{"compound": "Pb2HfNbO6", "space_group": "P4/mmm", "method": "SevenNet-0 (machine-learned potential)", "formation energy [eV per atom]": -2.26}
{"compound": "Zr3TaAu8", "space_group": "Immm", "method": "PBEsol", "formation energy [eV per atom]": -0.48}
{"compound": "Ru5InAl4", "space_group": "P4/mmm", "method": "LDA", "formation energy [eV per atom]": -0.47}
{"compound": "LaPd4Zn", "space_group": "P-6m2", "method": "r2SCAN", "formation energy [eV per atom]": -0.68}
{"compound": "TaFeNi2", "space_group": "P4/mmm", "method": "PBEsol", "formation energy [eV per atom]": -0.27}
{"compound": "PbGe3Te4", "space_group": "Pm", "method": "HSE06", "formation energy [eV per atom]": -0.13}
{"compound": "PbGeBr4", "space_group": "C2", "method": "LDA", "remark": "doubtful", "formation energy [eV per atom]": -1.01}
{"compound": "Cs3K3Bi2", "space_group": "P3m1", "method": "r²SCAN-L", "remark": "doubtful: it includes the strain energy of another functional's geometry", "formation energy [eV per atom]": -0.46}
{"compound": "TaS2", "space_group": "P42/mnm", "method": "SevenNet-l3i5 (machine-learned potential)", "formation energy [eV per atom]": -0.89, "measured": "TaS2 (phase not stated): formation enthalpy -354 kJ/mol (298.15 K)"}
{"compound": "Pt3Co2", "space_group": "Cmmm", "method": "AM05", "remark": "doubtful: it includes the strain energy of another functional's geometry", "formation energy [eV per atom]": -0.03}
{"compound": "ZnLuAlTe4", "space_group": "I-4", "method": "AM05", "remark": "doubtful: it includes the strain energy of another functional's geometry", "formation energy [eV per atom]": -0.53}
{"compound": "NaAgBaFeV2O8", "space_group": "P3m1", "method": "revTPSS", "remark": "doubtful: it includes the strain energy of another functional's geometry", "formation energy [eV per atom]": -1.95}
{"compound": "Te4As3PSe2", "space_group": "Cm", "method": "optB88-vdW", "remark": "doubtful: it includes the strain energy of another functional's geometry", "formation energy [eV per atom]": -0.02}
{"compound": "Mg2SnBeSe4", "space_group": "C2/m", "method": "r2SCAN", "formation energy [eV per atom]": -0.79}
{"compound": "RuPt2NiAl4", "space_group": "Cmmm", "method": "r2SCAN", "formation energy [eV per atom]": -0.90}
{"compound": "Fe2Ni5Zn", "space_group": "I4/mmm", "method": "PBEsol", "formation energy [eV per atom]": -0.09}
{"compound": "NpB2Ge", "space_group": "R-3m", "method": "PBEsol", "formation energy [eV per atom]": 0.44}
{"compound": "TaV3B4", "space_group": "P-1", "method": "r2SCAN", "formation energy [eV per atom]": -0.86}
{"compound": "CaPtGa6", "space_group": "P4/mmm", "method": "PBEsol", "formation energy [eV per atom]": -0.48}
{"compound": "MgMn2Hg2Te5", "space_group": "Cm", "system": "spins ferromagnetic", "method": "r2SCAN", "formation energy [eV per atom]": -0.51}
{"compound": "Pd2InTe", "space_group": "P-6m2", "method": "MACE-MPA-0 (machine-learned potential)", "formation energy [eV per atom]": -0.42}
{"compound": "Sc3In2Ga2N7", "space_group": "R3m", "method": "WC", "remark": "doubtful: it includes the strain energy of another functional's geometry", "formation energy [eV per atom]": -1.05}
{"compound": "Mn2B2Ga", "space_group": "Cmmm", "method": "r2SCAN", "remark": "doubtful: it includes the strain energy of another functional's geometry", "formation energy [eV per atom]": -0.15}
{"compound": "V7Rh", "space_group": "I4/mmm", "method": "rMS-RPBEl", "formation energy [eV per atom]": -0.22}
{"compound": "LiCa2RuO6", "space_group": "I4/m", "method": "WC", "formation energy [eV per atom]": -2.03}
{"compound": "NaCaYF6", "space_group": "P3", "method": "PET-MAD-S 1.6 (machine-learned potential)", "formation energy [eV per atom]": -4.13}
{"compound": "TaTiRu2", "space_group": "P4/mmm", "method": "TM", "formation energy [eV per atom]": -0.54}
{"compound": "TaV3Co4Ge4", "space_group": "P-1", "method": "HSE06", "remark": "doubtful: it includes the strain energy of another functional's geometry", "formation energy [eV per atom]": -0.18}
{"compound": "PtSn4S10", "space_group": "P-3m1", "method": "HSE06", "remark": "doubtful: it includes the strain energy of another functional's geometry", "formation energy [eV per atom]": -0.39}
{"compound": "MoRu5", "space_group": "Cmmm", "method": "RPA@r²SCAN", "formation energy [eV per atom]": 0.07}
{"compound": "Sr2Ca3Ir2", "space_group": "C2/m", "method": "LDA", "formation energy [eV per atom]": -0.25}
{"compound": "BSc3Al3Sb7", "space_group": "R3m", "method": "PBEsol", "formation energy [eV per atom]": -0.04}